Computed values

Task: estimate the DFT (LDA) result for polar orthorhombic (Pca21) Hf0.5Zr0.5O2 with Y on 6.25% of the cation sites and compensating vacancies on 1.56% of the O sites ((001) film at -2% biaxial strain, one quasi-random Hf15Zr15Y2O63 cell, uniform polarization reversal through the tetragonal structure) (remark: not checked against measurements).
Answer: polarisation switching barrier 35.5 meV per formula unit, reaction energy of polarization switching, E_final − E_initial, without dopant rearrangement 16.6 meV per formula unit and spontaneous polarisation along c, taken as half the switched charge 55.3 μC/cm2

Q: What does HSE06 on r²SCAN+rVV10 geometries give for zinc blende GaN with Sb on 25% of the cation sites (stress-free, one quasi-random Ga36Sb12N48 cell) (remark: not checked against measurements)?
A: The energy relative to the wurtzite phase is 38.2 meV per formula unit.

Q: What does r²SCAN+rVV10 give for Ge2H6 adsorbed on amorphous Al2O3 with 7.2 OH per nm² (1.11 nm² cell) (remark: includes a surface proton's move; one patch of a glass that a learned potential made; the slab has a lower form)?
A: The minimum distance between hydrogen atoms of the molecule and surface hydrogen atoms is 1.88 Å and the total Bader charge of the adsorbed molecule is 0.02 e.

Task: estimate the rev-vdW-DF2//r²SCAN+rVV10 result for an inhibitor layer of isopropanol (bound by iPrOH → C3H7O* + H*, opening a bond of the surface) on a-Si₃N₄ with 4.3 NH₂/nm² and 4.3 NH/nm² (supercell area of 1.16 nm²) (remark: r2SCAN+rVV10 missed its lab check on layers' densities and losses; one patch of a glass that a learned potential made; sensitive to the site; the slab has a lower form; this layer may not form).
Answer: stepwise reaction energy per added molecule for a coverage increase from 0 to 0.9 molecules/nm² -1.70 eV

Task: estimate the ωB97X-D3(BJ) result for the product complex of the gas-phase ligand exchange SiH3N(CH3)2 + Zn(C2H5)2 → SiH2(CH2CH3)(N(CH3)2) + ZnH(C2H5) (S = 0).
Answer: Si-H bond length (bond that breaks during the reaction) 3.30 Å, silicon-hydrogen bond order from Mayer analysis for the bond that the reaction breaks 0.00, Zn-C bond length (bond that breaks during the reaction) 3.78 Å, zinc-carbon bond order from Mayer analysis for the bond that the reaction breaks 0.00, d(Si–C) for the bond formed by the reaction 1.87 Å and Mayer bond order of the new Si–C bond made by the reaction 1.09

Task: estimate the DFT-PBEsol result for brookite-phase TiO₂ with 1 beryllium substituted for titanium and 1 oxygen vacancy for every 8 formula units (lowest-energy configuration found, zero stress) (remark: the same calculation in r2SCAN+rVV10 missed its lab check; the brookite cell is partly reconstructed; these methods wrongly put other TiO2 phases below rutile; the brookite cell's phonons weren't tested).
Answer: energy relative to rutile -35.0 meV per formula unit

Task: estimate the r²SCAN+rVV10 result for the reaction Ru(tmm)(CO)3 → Ru(tmm)(CO)2* + CO (Ru(tmm)(CO)3 = tricarbonyl(trimethylenemethane)ruthenium) at a full inhibitor layer of (dimethylamino)trimethylsilane (bound by SiMe3(NMe2) + H* → SiC3H9* + C2H7N; 2.7 per nm²), less one molecule per cell, on OH-terminated a-MoO₃ (4.1 OH/nm²) as a model for molybdenum native oxide (supercell area of 1.46 nm²) (remark: not checked against measurements; from a constrained structure, not a true saddle; one patch of a glass that a learned potential made).
Answer: transition-state energy relative to the separated reactants 1.05 eV and ETS(inhibited) − ETS(uninhibited), each at its best site -0.10 eV

Task: estimate the DFT-r2SCAN result for an O atom (bonded to 1 Ga and 3 Zn; 3.48 Å from the defect) at an O vacancy (charge 0; the missing O was bonded to 4 Zn; nearest metals Zn at 1.5 Å, Zn at 1.6 Å, Zn at 2.3 Å, Zn at 2.4 Å and Zn at 3.6 Å) in gallium zinc oxide (amorphous, 1 Ga per 5 Zn) (remark: not checked against measurements; a learned potential made the glass; with the core hole its sign may differ).
Answer: O 1s binding energy shift in the initial-state approximation, relative to the O mean in the pristine film 0.23 eV and initial-state O 1s core-level binding energy shift relative to the same atom in the defect-free structure -0.15 eV

Q: What does PBE0-D3(BJ)//ωB97X-D3(BJ) give for the gas-phase ion-pair formation e⁻ + IrHCl2 → IrCl2⁺ + H⁻ + e⁻ (remark: not checked against measurements)?
A: The thermochemical threshold Eth(0 K) is 11.88 eV.

Task: estimate the DFT-r2SCAN result for silicon on the gallium site (Si_Ga) in CuAu-type InGaAs₂ (In and Ga in alternate (001) planes (the real alloy is mostly random), charge +1, atom: In with 4 As at 2.62 to 2.66 Å, 4.2 Å from the defect).
Answer: ground-state q_Bader(In) 0.71 e and Bader charge difference Δq of In (defective minus pristine crystal) 0.00 e

Task: estimate the r²SCAN+rVV10 result for polar orthorhombic (Pca21) Hf0.5Zr0.5O2 with uncompensated vacancies on 1.56% of the O sites ((111) film at +2% biaxial strain, one quasi-random Hf16Zr16O63 cell, single domain, axis 1 the long one and 3 along the polarization as counted from fluorite) (remark: not checked against measurements).
Answer: C44 86 GPa, C55 75 GPa and C66 117 GPa

Task: estimate the DFT-r2SCAN result for a Zn atom (bonded to 4 O; 3.90 Å from the defect) at interstitial H (charge -1; as a hydroxyl; nearest metals Zn at 2.5 Å, Zn at 2.6 Å, Ga at 2.9 Å, In at 3.4 Å and Ga at 3.5 Å) in amorphous InGaZnO_x (In/Ga/Zn molar ratio 1/1/2) (remark: not checked against measurements; a learned potential made the glass; metals trap two of the electrons, and in HSE06 such forms are almost never as stable as charge +1; without the cell's charged background, about 0.2 eV higher per unit of positive charge; with the core hole its sign may differ).
Answer: Zn 1s binding energy shift in the initial-state approximation, relative to the Zn mean in the pristine film -0.08 eV and initial-state Zn 1s core-level binding energy shift relative to the same atom in the defect-free structure 0.10 eV

Task: estimate the rev-vdW-DF2 result for the reaction RhO(chd)* → Rh(chd)* + O* on Rh(211) (chd: 1,3-cyclohexadiene) (remark: this method puts whole depositions too far uphill).
Answer: reaction energy with each species adsorbed separately -0.38 eV

Q: What does HSE06-D3(BJ)//r²SCAN+rVV10 give for the etch step (*O)3Si(CH3) + H2O(g) → (*O)3Si(OH) + CH4(g) (H2O replacing CH3) on α-cristobalite SiO2(101) with 4.9 Si-CH3 per nm² (in-plane cell area of 1.63 nm²) (remark: not checked against measurements)?
A: The adsorption energy ΔE_ads of the unreacted species (more negative = more strongly bound) is -0.32 eV, the energy of the separated products relative to the separated reactants is -1.09 eV, the reaction energy before product desorption (relative to isolated reactants) is -1.19 eV and the desorption energy E_des of the volatile product is 0.10 eV.

Q: What does ωB97M-V/SMD//B3LYP-D4 give for the wet-etch reaction in which liquid water breaks the Ge-Ge bond of germanium modeled as a Ge(GeH₃)₂F-GeH₃ cluster (3 additional explicit water molecules, pure water, direct pathway without an adduct) (remark: this method missed its lab check)?
A: The relative electronic energy of the pre-reactive complex (separated reactants set to zero) is -31.4 kJ mol⁻¹, the electronic energy of the transition state relative to the separated reactants (Ge-O forms, Ge-Ge breaks and H transfer) is 112.9 kJ/mol and the electronic energy of the product complex relative to the isolated reactants is -27.9 kJ mol⁻¹.

Q: What does binary-encounter-Bethe (BEB) theory on Hartree-Fock orbitals with an ωB97M-V threshold give for gaseous RuEt(CO)2 (name: dicarbonyl(ethyl)ruthenium) (remark: not checked against measurements; Hartree-Fock's electronic state may differ from DFT's)?
A: The electron-impact ionisation rate coefficient for Maxwellian electrons at kT = 2 eV is 4.7e-16 m³/s, the electron-impact ionisation rate coefficient for Maxwellian electrons at kT = 3 eV is 3.3e-15 m³/s, the electron-impact ionisation rate coefficient for Maxwellian electrons at kT = 5 eV is 2e-14 m³/s and the electron-impact ionisation rate coefficient for Maxwellian electrons at kT = 10 eV is 1e-13 m³/s.

Q: What does PBEsol + Boltzmann transport with a constant relaxation time give for orthorhombic BaIrIn₂ (#63) (r2SCAN-optimized geometry with lattice parameters a < c < b) (remark: the same calculation in r2SCAN missed its lab check on Hall coefficients for a constant mean free path; a component's sign depends on the scattering that is assumed; so anisotropic that a polycrystal's value can lie far from the mean)?
A: The weak-field ordinary Hall coefficient at 295 K with the magnetic field along the a axis is 0.185 ×10⁻¹⁰ m³/C, the normal Hall coefficient at 295 K (low field along b, negative for n-type conduction) is 4.37 ×10⁻¹⁰ m³/C, the low-field ordinary Hall coefficient RH at 295 K for B ∥ c is 2.64 ×10⁻¹⁰ m³/C and the ordinary Hall effect (OHE) coefficient averaged over orientations at 295 K (weak field, negative for electrons) is 2.40 ×10⁻¹⁰ m³/C.

Task: estimate the ωB97X-D3(BJ) result for the gas-phase reaction Si(OCH3)3(CH2CH2CH3) + Si(O)(OSiH3)3 → Si(OCH2)(OCH3)2(CH2CH2CH3) + Si(OH)(OSiH3)3 (second reactant: a molecular model of a non-bridging oxygen, which is an Si-O radical; surface modeled: silica).
Answer: reaction entropy change ΔS at 298 K and a pressure of 1 bar -5.2 J/(mol K) and zero-point vibrational energy contribution to the heat of reaction -6.4 kJ mol⁻¹

Task: estimate the rev-vdW-DF2 result for an ordered monolayer of the thiol C12H10S (R-SH → RS* + ½ H2, R = biphenyl-4-yl) on W(110) (clean surface) (3.54 molecules per square nanometre, with 1 in the computational cell) (remark: this kind of calculation missed its lab check; such tilts were far too large).
Answer: chain tilt θt away from the perpendicular to the surface 42 deg

Q: What does r²SCAN on r²SCAN+rVV10 geometries give for an unsupported (001) nanosheet comprising 6 cationic layers of t-Hf₀.₅Zr₀.₅O₂ (P42/nmc) ((hkl) in the 3.6 × 3.6 × 5.2 Å cell setting, Hf/Zr ordered in alternate planes, 1×2 in-plane supercell, no adsorbates) (remark: not checked against measurements; it may have no barrier to the lower form; only metastable)?
A: The surface formation energy (mean of both faces) is 1.4 J m-2, the total energy relative to the bulk m-phase (P21/c) is 494.0 meV per cation and the abs(E_vac(top face) − E_vac(bottom face)) is 0.00 eV.

Q: What does B2GP-PLYP-D3(BJ)//ωB97X-D3(BJ) give for the gas-phase dissociative ionization e⁻ + AlCpH → AlH + Cp⁺ + 2 e⁻ (remark: not checked against measurements)?
A: The thermochemical threshold Eth(0 K) is 10.34 eV.

Task: estimate the scalar-relativistic MP2 result for an isolated neutral Se–Os atom pair (most stable electronic state found, E = 0 for the dissociated atoms) (remark: not checked against measurements; lacks spin-orbit coupling, which matters here).
Answer: interaction energy ΔE_int at 1.8 Å -0.514 eV and interaction energy ΔE_int at 2 Å -2.900 eV

Q: What does DFT-r2SCAN give for a Ga atom (bonded to 4 O; 3.89 Å from the defect) at an O vacancy holding one H (charge -1; as H on metal; the missing O was bonded to 1 In and 2 Ga; nearest metals Ga at 1.6 Å, In at 2.3 Å, Ga at 2.6 Å, Zn at 3.5 Å and Ga at 3.5 Å) in amorphous InGaZnO4 of low density (5.53 g/cm³) (remark: such values missed their lab check; a learned potential made the glass; metals trap two of the electrons, and in HSE06 such forms are almost never as stable as charge +1; includes a lasting rearrangement of the glass)?
A: The ⁷¹Ga C_Q is -14.9 MHz and the asymmetry ηQ of the quadrupole coupling tensor is 0.38.

Task: estimate the harmonic transition-state theory on optB88-vdW//rev-vdW-DF2 result for the reaction (Cp)* → CHCHCHCHCH* on Si-terminated TaSi2(10-12) (remark: the same calculation in rev-vdW-DF2 missed its lab check on barriers).
Answer: decadic logarithm of the forward rate coefficient in s⁻¹ at 200 °C 1.6, decadic logarithm of the forward rate coefficient in s⁻¹ at 300 °C 3.5, decadic logarithm of the forward rate coefficient in s⁻¹ at 400 °C 4.8 and base-10 logarithm of the reverse reaction rate constant in s⁻¹ at 300 °C 2.0

Q: What does scalar-relativistic ωB97M-V give for an isolated neutral Cu–I atom pair (energy: CM frame, scattering: classical, potential: repulsive part, state: lowest found) (remark: not checked against measurements)?
A: The transport cross-section σtr at E = 100 eV is 4.33 Å², the transport cross-section σtr at E = 300 eV is 2.81 Å², the transport cross-section σtr at E = 1000 eV is 1.58 Å² and the transport cross-section σtr at E = 3000 eV is 0.833 Å².

Task: estimate the DFT-PBEsol result for C interstitial at the 1/2⟨111⟩ edge dislocation in cubic Mo (#229) (1/2⟨111⟩(110) slip system, dislocation line along ⟨112⟩, one defect every 7.7 Å along the dislocation).
Answer: dNN(C) in the bulk 1.95 Å and net charge on the carbon atom from Löwdin population analysis, in the bulk -0.70 e

Task: estimate the DFT-r2SCAN result for a Ga atom (bonded to 4 O; 2.59 Å from the defect) at interstitial H (charge -1; as H on metal; nearest metals In at 2.0 Å, Ga at 2.1 Å, In at 2.2 Å, Ga at 2.6 Å and Ga at 3.0 Å) in amorphous InGaZnO_x (In/Ga/Zn molar ratio 2/2/1) (remark: not checked against measurements; a learned potential made the glass; usually not the lowest form at this charge; without the cell's charged background, about 0.2 eV higher per unit of positive charge; with the core hole its sign may differ).
Answer: Ga 1s binding energy shift in the initial-state approximation, relative to the Ga mean in the pristine film 0.10 eV and initial-state Ga 1s core-level binding energy shift relative to the same atom in the defect-free structure -0.03 eV

Task: estimate the ωB97M-V//ωB97X-D3(BJ) result for F⁺ fragment ion production via e⁻ + MoF₄ → MoF₃ + F⁺ + 2e⁻ in the gas phase (remark: not checked against measurements).
Answer: thermochemical threshold Eth(0 K) 21.92 eV

Task: estimate the LAK + Boltzmann transport with a constant mean free path result for V₂GaC MAX phase (geometry optimized at the r²SCAN level) (remark: the same calculation in r2SCAN missed its lab check).
Answer: weak-field ordinary Hall coefficient at 295 K with the magnetic field along the a axis -1.48 ×10⁻¹⁰ m³/C, low-field ordinary Hall coefficient RH at 295 K for B ∥ c 0.857 ×10⁻¹⁰ m³/C and ordinary Hall effect (OHE) coefficient averaged over orientations at 295 K (weak field, negative for electrons) -0.698 ×10⁻¹⁰ m³/C

Task: estimate the DFT-r2SCAN result for silver diffusion via vacancies in trigonal Nb₂N (#162) (substitutional on the Nb site, paired with V_Nb) (remark: not checked against measurements; activation energies built on it missed their lab check).
Answer: barrier to migration parallel to the (001) plane 3.37 eV, upper bound on the migration barrier for three-dimensional diffusion 3.73 eV and maximum saddle-point energy of the dopant-moving jumps, with the lowest dopant–vacancy pair as zero 0.86 eV

Q: What does ωB97M-V//ωB97X-D3(BJ) give for the gas-phase dissociation SiF3(OSiMe3)⁺ → SiF2(OSiMe3)⁺ (rearranged) + F (remark: not checked against measurements)?
A: The fragmentation energy at 0 K is 3.11 eV.

Q: What does r²SCAN on r²SCAN+rVV10 geometries give for a free-standing (100) film of 8 cation layers cut from tetragonal (P42/nmc) HfO2 (indexed on a 3.6 × 3.6 × 5.2 Å cell, with 1 × (O replaced by 2 Cl) on each face per 37 Å² cell) (remark: not checked against measurements)?
A: The bulk energy of the parent phase with respect to monoclinic P21/c bulk is 147.5 meV per cation.